DFT results

1. ZrTaCoSi2 (space group I-4m2), -3% biaxial strain in the (001) plane: PBE strain normal to the (001) plane 2.727 %
2. cubic Laves phase CaRh2, at 10 GPa: PET-OMat-S (machine-learned potential) volume 16.8 Å³/atom
3. tungsten mononitride (WN) (space group P63mc, #186), +1.5% shear strain between [0001] and [1-100]: r2SCAN density of states within about 0.2 eV of the Fermi level 0.665 states/eV per atom, mean Fermi velocity 4.030 10⁵ m/s, energy relative to the unstrained cell 0.566 meV/atom, shear stress 0.993 GPa
4. Y3ScIn2N6 (space group Pmmm, #47): r2SCAN volume 13.6 Å³/atom
5. PtNi3Ge4 (space group P4/mmm), at 10 GPa: RPBE volume 13.5 Å³/atom
6. SnSi3O8 (space group Pmmm, #47), +1% biaxial strain in the (001) plane: rigid-ion Morse (force field) volume 9.4 Å³/atom
7. Au4NCl (space group I-4m2, #119): LDA volume 17.5 Å³/atom
8. Cs2LiIrC6N6 (space group Fm-3m, #225), +1.2% biaxial strain in the (001) plane: PBEsol (remark: without LO-TO splitting) highest zone-center phonon 2219 cm-1
9. Pb2SSe (space group R-3m, #166), +3% uniaxial strain along [0001]: MACE-MPA-0 (machine-learned potential) energy relative to the unstrained cell 3.269 meV/atom, uniaxial stress, positive in tension 1.258 GPa
10. BaCaHf2O6 (space group Pmm2), at 4 GPa: PBEsol volume 13.8 Å³/atom
11. Sn4SiGe3 (space group Pm, #6): PBEsol (remark: doubtful: it includes the strain energy of another functional's geometry) formation energy 0.11 eV/atom
12. HgSnF6 (space group P4/mmm, #123): PBE+D3(BJ) formation energy -1.90 eV/atom